DFT results

compound & space group & system & functional & remark & result \\
\hline
CH$_3$CH(CH$_3$)O(ads) on Mo(110) & - & - & r2SCAN+rVV10//rev-vdW-DF2 & the same calculation in rev-vdW-DF2 missed its lab check & energy of formation from CH$_4$(g), H$_2$O(g) and H$_2$(g) 0.29 eV \\
isolated system of one neutral lithium atom and one neutral antimony atom & - & lowest electronic state found, the interaction energy over the bare nuclei's repulsion & scalar-relativistic r2SCAN & not checked against measurements & screening function χ at an internuclear separation of 1.4 Å 0.00524; screening function χ at an internuclear separation of 1.5 Å 0.00408; screening function χ at an internuclear separation of 1.6 Å 0.00288; screening function χ at an internuclear separation of 1.8 Å 0.00110; screening function χ at an internuclear separation of 2 Å -0.000125; screening function χ at an internuclear separation of 2.2 Å -0.00108 \\
surface reaction SiCl$_2$N(CH$_3$)$_2$_ads → N(CH$_3$)$_2$_ads + SiCl$_2$_ads on TaSi$_2$(10-12), Si termination & - & - & RPBE//rev-vdW-DF2 & the barrier may be far too high, as the path may not begin at the reactant's lowest pose & transition-state energy relative to the adsorbed reactant 0.96 eV \\
NH on N-terminated ε-TaN(10-11) & - & - & r2SCAN+rVV10//rev-vdW-DF2 & the same calculation in rev-vdW-DF2 missed its lab check & formation energy w.r.t. NH$_3$(g) + H$_2$(g) -1.71 eV \\
adlayer of HfCp on Hf/N-terminated HfN(100) & - & 1.03 nm² cell & r2SCAN+rVV10//rev-vdW-DF2 & not checked against measurements; lies above a mixture of thinner and denser layers in rev-vdW-DF2; may be too high, as it was run without spin & integral formation energy per adsorbate at 1.9 nm⁻², Hf(s)/CH$_4$(g)/H$_2$(g) references 5.11 eV; integral formation energy per adsorbate at 2.9 nm⁻², Hf(s)/CH$_4$(g)/H$_2$(g) references 4.80 eV \\
amorphous In-Ga-Zn oxide (In:Ga:Zn = 5:1:6) & - & O atom (bonded to 3 In and 1 Zn; to 2 In and 1 Zn without the defect; 3.42 Å from the defect) at an O vacancy holding one H (charge -1; as H on metal; the missing O was bonded to 2 In and 2 Zn; nearest metals Zn at 2.0 Å, Zn at 2.1 Å, In at 2.1 Å, In at 2.3 Å and In at 3.7 Å) & HSE06 on r2SCAN geometries & such values missed their lab check; a learned potential made the glass; metals trap two of the electrons, and in HSE06 such forms are almost never as stable as charge +1; includes a lasting rearrangement of the glass & ¹⁷O QCC (C_Q) 1.98 MHz \\
anatase polymorph of TiO$_2$ with 2 In and 2 Sb incorporated substitutionally at Ti sites for every 8 formula units & - & lowest arrangement found, stress-free, space group P2221, the ideal anatase cell's axes a ≤ b & PBEsol on r2SCAN+rVV10 geometries & this method missed its lab check & high-frequency dielectric constant along a 5.11; ε$_∞$ along b 5.11; high-frequency dielectric constant along c 5.08 \\
aqueous cleavage of the Si-O bond of SiF2-O in the ring SiF2O(SiH2O)4 (a cluster model of SiO2) by H3PO4 & - & 3 further explicit waters, etchant at 1 mol/L, associative path & ωB97M-V/SMD//B3LYP-D4 & this method missed its lab check & ΔG of the reactant complex vs. separated reactants (25 °C) 21.9 kJ/mol; ΔG of TS1 for Si-O bond formation at 25 °C with respect to the separate reactants 25.3 kJ/mol; Gibbs free energy at 25 °C of adduct intermediate Int1 referenced to the infinitely separated reactants 20.0 kJ/mol; ΔG(IM2) relative to isolated reactants (adduct, T = 25 °C) 44.1 kJ/mol; Gibbs energy ΔG of the Si–O bond-breaking transition state TS3 at 25 °C referenced to infinitely separated reactants 49.5 kJ/mol; product-complex free energy at 25 °C, referenced to the free reactants 46.3 kJ/mol \\
w-Ga$_{0.75}$Sc$_{0.25}$N with mutually compensating cation and nitrogen vacancies (4.17% and 4.17% of the respective sublattices) & - & stress-free, one quasi-random Ga34Sc12N46 cell & HSE06 & not checked against measurements & squared thickness-mode coupling factor k_t² 2.2 % \\
free-standing ML 2H-MoSe$_2$ containing a same-plane V_SeV_Se divacancy & - & - & r2SCAN+rVV10+SOC & such values missed their lab check & transition level ε(-/2-) measured from the VBM 1.96 eV; transition level ε(-/2-) measured down from the CBM -0.49 eV; absolute (-1/-2) transition level (vacuum level = 0) -3.52 eV \\
surface dissociation step CH$_3$N* + * → CH$_3$* + N* on Al/Co-terminated CoAl(110) & - & - & RPBE//rev-vdW-DF2 & - & transition-state energy relative to the adsorbed reactant 1.74 eV \\
PhSH adsorbed on TiN(111), with a full layer of O in the places of the next N & - & coverage 1.08 per nm², intact & r2SCAN+rVV10 & an idealized termination & closest-contact distance between adsorbate S and surface Ti atoms not bonded to each other 3.72 Å \\
In-Zn-O in the amorphous phase (In:Zn at. ratio 1:1) & - & O atom (neighbours Zn at 1.98 Å (which has 4 O), Zn at 2.00 Å (4 O), Zn at 2.06 Å (4 O), In at 2.17 Å (5 O); 2.73 Å from the defect) at an O vacancy (charge 0; the missing O was bonded to 3 In; nearest metals In at 1.8 Å, In at 1.9 Å, In at 2.7 Å, Zn at 3.0 Å and Zn at 3.3 Å), 1 eV broadening, energy scale calibrated to ZnO's measured peak & r2SCAN with a full core hole & such values missed their lab check; a learned potential made the glass & O K-edge absorption onset at a cross section of 0.25 Mb 531.79 eV; intensity-weighted mean energy of the O K-edge absorption (528–548 eV) 538.53 eV; position of the 1st of 5 absorption peaks at the O K edge 533.6 eV; O K-edge photoabsorption peak location (no. 2 of 5) 535.1 eV; energy position of peak 3 of 5 in the O K-edge absorption spectrum 538.7 eV; O K-edge XAS peak position (4th of 5 peaks) 543.0 eV \\
isolated system of one neutral oxygen atom and one neutral selenium atom & - & lowest electronic state found, relative to the separate atoms & scalar-relativistic ωB97M-V & not checked against measurements & energy relative to the separated atoms at R = 1 Å 34.50 eV; energy relative to the separated atoms at R = 1.1 Å 16.61 eV; energy relative to the separated atoms at R = 1.2 Å 6.300 eV; energy relative to the separated atoms at R = 1.3 Å 0.530 eV; energy relative to the separated atoms at R = 1.4 Å -2.525 eV; energy relative to the separated atoms at R = 1.5 Å -3.962 eV \\
α-quartz SiO2 & P3221 & interstitial F, charge +1, atom: Si with 4 O at 1.58 to 1.79 Å, 2.6 Å from the defect & PBEsol ΔSCF on r2SCAN geometries & such values missed their lab check; metastable, as the same atoms form a lower defect; a lower, rearranged state exists; the frozen core may make Si's shifts 10 to 20% too large & Si 2p BE shift vs. pristine crystal 1.73 eV \\
interstitial oxygen in low-density amorphous InGaZnO$_4$ (4.75 g/cm³) & - & at a site where it rests at charge 0 as a peroxide ion, with O bonded to Zn at 1.96 Å, Ga at 2.13 Å, and O bonded to Zn at 2.02 Å, In at 2.16 Å, Fermi level at the conduction band minimum, against ½O2 & r2SCAN & a learned potential made the glass; not checked against measurements, and a related check on crystals missed; one site in one model & formation energy at charge 0 0.74 eV; formation energy at charge -2 -0.89 eV \\
gas-phase electron-impact dissociative ionization FeO + e⁻ → Fe⁺ + O + 2e⁻ & - & - & ωB97M-V//ωB97X-D3(BJ) & not checked against measurements; the double hybrid and the other functionals disagree; a ground state's spin is unsure & 0 K thermochemical threshold energy 11.88 eV \\
Gd-doped wurtzite Al$_{0.75}$Sc$_{0.25}$N with Gd on 4.17% of cation sites & - & stress-free, one quasi-random Al34Sc12Gd2N48 cell, single domain & r2SCAN & the same calculation in r2SCAN+rVV10 missed its lab check & piezoelectric charge coefficient (d33) 14.1 pm/V; piezoelectric charge coefficient (d31) -5.4 pm/V; piezoelectric charge coefficient (d15) -2.9 pm/V; substrate-clamped piezoelectric response d33,f along c 8.61 pm/V \\
amorphous indium gallium zinc oxide with an atomic ratio of In:Ga:Zn = 2:1:1 & - & O atom (bonded to 2 In and 1 Zn; 3.81 Å from the defect) at an O vacancy holding two H (charge +2; as one H on metal and a hydroxyl; the missing O was bonded to 3 In and 1 Zn; nearest metals Zn at 1.8 Å, In at 2.1 Å, In at 2.4 Å, In at 2.4 Å and Ga at 3.8 Å) & r2SCAN & such values missed their lab check; a learned potential made the glass & ¹⁷O QCC (C_Q) 4.32 MHz; asymmetry η$_Q$ of the quadrupole coupling tensor 0.45 \\
gaseous PI3 & - & name: phosphorus triiodide & ωB97X-D3(BJ) & - & distance between the central P atom and a coordinating I atom 2.414 Å; I–P–I angle 101 deg \\
In–Sb hydrolysis (cluster: In(OH)$_2$(H$_2$O)-SbH$_2$, model for: InSb, reagent and solvent: water) & - & 3 further explicit waters, in pure water, hydrolysis & ωB97M-V/SMD//B3LYP-D4 & this method missed its lab check; the change with temperature is unreliable; the metal has fewer neighbors than in many solids, so may react far more easily than its film; the metal may hold too few waters; ωB97M-V's barriers on metals are below measured ones & overall free-energy barrier ΔG‡ (80 °C, largest climb from the reactants or any earlier minimum) 136.6 kJ/mol; lg(k/s⁻¹) per bond from Eyring theory in pure H2O at 80 °C -7.3; overall free-energy barrier ΔG‡ (160 °C, largest climb from the reactants or any earlier minimum) 151.7 kJ/mol; lg(k/s⁻¹) per bond from Eyring theory in pure H2O at 160 °C -5.3 \\
Σ37 (610)[001] symmetric tilt grain boundary in diamond-cubic Si & - & - & HSE06 & from thin grains and few k-points, so it can be tenths of an eV off & calculated band gap E$_g$ 1.51 eV; highest occupied level minus bulk valence band maximum -0.23 eV; energy of the lowest empty state relative to the bulk conduction-band edge 0.14 eV \\
tetragonal (P42/nmc) Hf$_{0.5}$Zr$_{0.5}$O$_2$ doped with 6.25 at.% Ge (cation basis) & - & clamped to the polar phase's (111) plane at -3% biaxial strain, in its own lowest orientation, one quasi-random Hf15Zr15Ge2O64 cell & HSE06 on r2SCAN+rVV10 geometries & not checked against measurements; the tetragonal cell is distorted, and is tetragonal only on average & calculated energy gap (counting any defect levels) 5.84 eV \\
gas-phase dissociative electron attachment e⁻ + SiH2(OEt) → SiH2 + OEt⁻ & - & - & ωB97M-V//ωB97X-D3(BJ) & not checked against measurements & 0 K thermochemical threshold energy 2.00 eV \\
gaseous Fe(CO)4(NH3) & - & name: amminetetracarbonyliron & B2GP-PLYP-D3(BJ)//ωB97X-D3(BJ) & not checked against measurements & vertical EA 0.23 eV \\
CF3 adsorbed on W(110) & - & - & rev-vdW-DF2 & some starts fell apart, so it may be short-lived & net adsorbate charge (Bader partitioning of the electron density) -0.71 e; work function shift on adsorption at 1 adsorbate per 1.14 nm² 0.09 eV; highest harmonic vibrational frequency of the adsorbate 1091 1/cm \\
SiO$_2$/4H-SiC (polar faces, model 4) & - & C atom (bonded to 3 Si at 1.88 Å; 0.0 Å from the defect's centre; 0.4 Å into the amorphous SiO2 from the interface at the Si face (0001) of 4H-SiC) at a C dangling bond (backed by three Si, a C adatom on the hollow site) (charge -1; 0.4 Å into the amorphous SiO2 from the interface at the Si face (0001) of 4H-SiC) in a stack & HSE06 ΔSCF & atoms' shifts narrowly missed their lab check; one small model of the interface; includes this model's interface dipole & C 1s XPS chemical shift from the mean binding energy in the defect-free 4H-SiC interior -1.93 eV \\
conversion of adsorbed Al(CH$_3$)$_3$Cl and adsorbed ScCl$_2$ into adsorbed Al(CH$_3$)$_2$Cl and adsorbed Sc(CH$_3$)Cl$_2$ on Al/Sc-terminated Al$_3$Sc(111) & - & - & rev-vdW-DF2 & this method puts whole depositions too far uphill; an adsorbate has partly split & reaction energy for separately adsorbed reactants and products -0.67 eV \\
KNi$_2$In$_9$ & P6/mmm & r2SCAN structure & LAK + Boltzmann transport with a constant relaxation time & the same calculation in r2SCAN missed its lab check on Hall coefficients for a constant mean free path; a component's sign depends on the scattering that is assumed & ordinary Hall coefficient R$_0$ at 295 K in a weak field parallel to a (negative for electron-like carriers) 5.82 ×10⁻¹⁰ m³/C; normal Hall coefficient at 295 K in a weak magnetic field parallel to c (negative for n-type conduction) 8.00 ×10⁻¹⁰ m³/C; orientation-averaged normal Hall coefficient at 295 K (low field, negative for n-type conduction) 6.55 ×10⁻¹⁰ m³/C \\
aqueous conversion of [NbO(NO3)(OH)2(H2O)2] (distorted octahedral, singlet, ligand bound by 1 O) to [NbO(NO3)(OH)2(H2O)] (octahedral, singlet, ligand bound by 2 O) & - & balanced by liquid water; ligand, in any protonation state: nitrate & LC-ωPBE-D3(BJ)/SMD//B3LYP-D4 with no outer waters & not checked against measurements & standard Gibbs energy change (ΔG°, 25 °C) -1.5 kJ/mol \\
amorphous indium gallium zinc oxide with an atomic ratio of In:Ga:Zn = 5:1:3 & - & In atom (neighbours O at 2.08, 2.09, 2.15 and 2.32 Å; nearest metal Zn at 3.01 Å; 2.03 Å from the defect) with the most spin in its sphere at an O vacancy (charge +1; the missing O was bonded to 4 In; nearest metals In at 2.0 Å, In at 2.4 Å, In at 2.6 Å, In at 2.6 Å and Zn at 3.3 Å) & LAK on r2SCAN geometries & a learned potential made the glass; it may ionize in a larger cell & atomic s spin population ρ$_s$ in the PAW sphere 0.125 electrons; p contribution to the atom's net spin in its projector augmented-wave (PAW) sphere 0.080 electrons; local d spin magnetization in the PAW sphere 0.003 electrons \\
gas-phase ion-pair formation e⁻ + TeH(vinyl) → TeH⁻ + C2H3⁺ + e⁻ & - & - & PBE0-D3(BJ)//ωB97X-D3(BJ) & not checked against measurements & 0 K thermochemical threshold energy 9.29 eV \\